First-principles data

compound & space group & system & theory & remark & result \\
\hline
monoclinic zirconia & - & point defect $\mathrm{Ag_{Zr}}$, total magnetic moment 0 μB for q = -1 and 1 μB for q = -2 & r2SCAN + one-dimensional multiphonon theory with HSE06 coupling & such values missed their lab check badly, and real capture can be far faster & direct nonradiative multiphonon electron capture cross section at T = 300 K, initial charge state -1 1.5e-23 cm² \\
alpha-quartz SiO2 & P3221 & S on O's site next to Zr on Si's site, net spin 0 μB at charge 0 and 1 μB at charge -1 & DD-r2SCAN + one-dimensional multiphonon theory with HSE06 coupling & depends on where the coupling is taken; such values missed their lab check badly, and real capture can be far faster & direct nonradiative multiphonon electron capture cross section at T = 300 K, initial charge state 0 1.9e-15 cm² \\
bixbyite indium oxide & Ia$\bar{3}$ & point defect $\mathrm{N_{O}}$, total magnetic moment 1 μB for q = +2 and 0 μB for q = +1 & HISS + one-dimensional multiphonon theory with HSE06 coupling & one charge is never the lowest (negative U); other routes probably dominate; such values missed their lab check badly, and real capture can be far faster & direct nonradiative multiphonon electron capture cross section at T = 300 K, initial charge state +2 2.6e-16 cm² \\
rutile germanium dioxide & - & point defect $\mathrm{Ru_{Ge}}$, total magnetic moment 2 μB for q = 0 and 1 μB for q = -1 & r2SCAN + one-dimensional multiphonon theory with HSE06 coupling & other routes probably dominate; such values missed their lab check badly, and real capture can be far faster & direct nonradiative multiphonon electron capture cross section at T = 300 K, initial charge state 0 3.3e-24 cm² \\
sinoite (disilicon dinitride oxide) & - & point defect $\mathrm{F_{O}}$, total magnetic moment 0 μB for q = +1 and 1 μB for q = 0 & DD-r2SCAN + one-dimensional multiphonon theory with HSE06 coupling & one charge is never the lowest (negative U); one vibration describes it poorly; from an extrapolated curve; other routes probably dominate; near or past the s-wave limit, so it only shows fast capture; such values missed their lab check badly, and real capture can be far faster & direct nonradiative multiphonon electron capture cross section at T = 300 K, initial charge state +1 4e-13 cm² \\
InGaZnO4 & P2/m & interstitial O next to interstitial O, with its cations ordered, net spin 1 μB at charge -1 and 0 μB at charge -2 & HISS + one-dimensional multiphonon theory with HSE06 coupling & one charge is never the lowest (negative U); the pair isn't bound at some charges; other routes probably dominate; such values missed their lab check badly, and real capture can be far faster & direct nonradiative multiphonon electron capture cross section at T = 300 K, initial charge state -1 1.1e-18 cm² \\
monoclinic gallium oxide & - & point defect $\mathrm{K_{Ga}}$, Ga site, CN = 6 (O), d$_{avg}$ = 2.00 Å, M = 1 μB (q = -1), 0 μB (q = -2) & HSE06 + one-dimensional multiphonon theory & one charge is never the lowest (negative U); the carrier changes its orbital on the way; the host also self-traps holes; from an extrapolated curve; near or past the s-wave limit, so it only shows fast capture; such values missed their lab check badly, and real capture can be far faster & hole capture cross section by direct multiphonon emission at 300 K for the defect in charge state -2 6.6e-14 cm²; hole capture cross section by direct multiphonon emission at 150 K for the defect in charge state -2 9.4e-14 cm²; hole capture cross section by direct multiphonon emission at 450 K for the defect in charge state -2 6e-14 cm²; hole trapping coefficient at 300 K via direct multiphonon emission, trap charge state -2 prior to capture 4e-07 cm³/s; local Arrhenius activation energy of the cross-section for capturing a hole at charge -2, near 300 K -0.01 eV \\
rutile TiO2 & P42/mnm & Rh on Ti's site, net spin 3 μB at charge +2 and 2 μB at charge +1 & DD-r2SCAN + one-dimensional multiphonon theory with HSE06 coupling & depends on the cell's size; the host also self-traps holes; from an extrapolated curve; other routes probably dominate; such values missed their lab check badly, and real capture can be far faster & hole capture cross section by direct multiphonon emission at 300 K for the defect in charge state +1 3.2e-17 cm² \\
MgO & Fm-3m & Hg on Mg's site, net spin 0 μB at charge 0 and 1 μB at charge -1 & r2SCAN + one-dimensional multiphonon theory with HSE06 coupling & near or past the s-wave limit, so it only shows fast capture; such values missed their lab check badly, and real capture can be far faster & direct nonradiative multiphonon electron capture cross section at T = 300 K, initial charge state 0 1.8e-13 cm² \\
GaN (gallium nitride) & - & $\mathrm{V_{Ga}}$–$\mathrm{Si_{Ga}}$ pair, total magnetic moment 1 μB for q = -1 and 0 μB for q = -2 & HISS + one-dimensional multiphonon theory with HSE06 coupling & such values missed their lab check badly, and real capture can be far faster & direct nonradiative multiphonon electron capture cross section at T = 300 K, initial charge state -1 6.6e-22 cm² \\
diamond cubic Si & Fd-3m & Pt on Si's site next to interstitial F, net spin 1 μB at charge 0 and 0 μB at charge -1, in a metastable form at charge -1 & DD-r2SCAN + one-dimensional multiphonon theory with HSE06 coupling & from an extrapolated curve; such values missed their lab check badly, and real capture can be far faster & direct nonradiative multiphonon electron capture cross section at T = 300 K, initial charge state 0 1.7e-15 cm² \\
zinc-blende silicon carbide & - & point defect $\mathrm{N_{i}}$, total magnetic moment 0 μB for q = +1 and 1 μB for q = 0 & HISS + one-dimensional multiphonon theory with HSE06 coupling & the spin is unsure; other routes probably dominate; such values missed their lab check badly, and real capture can be far faster & direct nonradiative multiphonon electron capture cross section at T = 300 K, initial charge state +1 1.2e-22 cm² \\
β-Si3N4 & P63/m & C on Si's site, net spin 1 μB at charge +1 and 0 μB at charge 0 & r2SCAN + one-dimensional multiphonon theory with HSE06 coupling & one vibration describes it poorly; one charge would lose its carrier to a band; from an extrapolated curve; such values missed their lab check badly, and real capture can be far faster & hole capture cross section by direct multiphonon emission at 300 K for the defect in charge state 0 9.5e-23 cm² \\
ferroelectric orthorhombic hafnium oxide & - & point defect $\mathrm{C_{O}}$, O site with 3 Hf ligands, mean bond length 2.10 Å, net spin moment 0 μB when the charge is 0 and 1 μB when it is -1, metastable geometry at charge -1 & DD-r2SCAN + one-dimensional multiphonon theory with HSE06 coupling & a lower electronic state was found; one vibration describes it poorly; the carrier changes its orbital on the way; from an extrapolated curve; such values missed their lab check badly, and real capture can be far faster & direct nonradiative multiphonon electron capture cross section at T = 300 K, initial charge state 0 2.1e-14 cm² \\
GaAs (gallium arsenide) & - & point defect $\mathrm{Ga_{As}}$, total magnetic moment 1 μB for q = -1 and 0 μB for q = -2 & HISS + one-dimensional multiphonon theory with HSE06 coupling & from an extrapolated curve; other routes probably dominate; such values missed their lab check badly, and real capture can be far faster & hole capture cross section by direct multiphonon emission at 300 K for the defect in charge state -2 5e-20 cm² \\
ordered Hf$_{0.5}$Zr$_{0.5}$O$_2$ & Pc & point defect $\mathrm{C_{O}}$, O site, CN = 2 Hf + 2 Zr, ⟨d⟩ = 2.19 Å, M = 1 μB (q = +5) and 0 μB (q = +4) & HISS + one-dimensional multiphonon theory with HSE06 coupling & it has rearranged away from the named sites; one charge is never the lowest (negative U); an unsure charge correction; a lower structure may be missing; other routes probably dominate; such values missed their lab check badly, and real capture can be far faster & direct nonradiative multiphonon electron capture cross section at T = 300 K, initial charge state +5 1.7e-24 cm² \\